Calculated properties

1. 3C-silicon carbide (F-43m, No. 216), La_Si, uncharged, spin magnetic moment 1 μ_B: PBEsol (partly with r²SCAN force constants) + T-matrix and Boltzmann transport (remark: the same calculation in r2SCAN missed its lab check; leaves out scattering by the defect's spin or reorientation; may not be converged in the phonon mesh; from a small supercell, whose images affect the defect strongly; sensitive to a small gap between the defect's levels) lattice contribution to the thermal conductivity at room temperature with 1 × 10¹⁷ defects per cm³ 467 W/mK, lattice thermal conductivity κ_L (300 K, 1e18 defects/cm³) 421 W/mK, phononic thermal conductivity at room temperature with 1 × 10¹⁹ defects per cubic centimetre 303 W/mK, κ_ph (T = 300 K, N_def = 1 × 10²⁰ cm⁻³) 119 W/mK